DFT results

tetragonal As1 Ge1 Pa1 [#129]; r²SCAN; magnetic moment: 0.00 μB/atom
tetragonal Cl4 K2 N1 Re1 [#99]; rev-vdW-DF2; magnetic moment: 0.00 μB/atom